{"compound": "AuK5O2Te", "space_group": "P4/mmm", "method": "BLYP", "calculated smallest direct gap [eV]": 1.682}
{"compound": "CdNaPSe4", "space_group": "I-4", "method": "DSH", "calculated smallest direct gap [eV]": 4.013}
{"compound": "ZrHf2S4Se2", "space_group": "P3m1", "method": "optPBE-vdW", "calculated smallest direct gap [eV]": 1.250}
{"compound": "MgCaSrS3", "space_group": "C2/c", "method": "GW (G₀W₀@r2SCAN)", "calculated smallest direct gap [eV]": 4.727}
{"compound": "RbBiSe2", "space_group": "R-3m", "method": "TASK", "calculated smallest direct gap [eV]": 2.442}
{"compound": "Li3BrICl", "space_group": "Cc", "system": "biaxial ε∥ = +1.5%, (100) plane", "method": "evGW@r2SCAN", "calculated smallest direct gap [eV]": 7.599}
{"compound": "GaCuNaBO4", "space_group": "I-4", "method": "HSE06 hybrid DFT", "calculated smallest direct gap [eV]": 2.728}
{"compound": "Cs2SiS3", "space_group": "C2/m", "system": "uniaxial [010] strain of -2.25%, laterally clamped", "method": "HSE06 hybrid DFT", "calculated smallest direct gap [eV]": 4.073}